DFT results

Task: estimate the HSE06 result for cubic antiperovskite Ca3SnO.
Answer: lowest optical phonon frequency at Γ (imaginary shown as negative) 114.0 cm^-1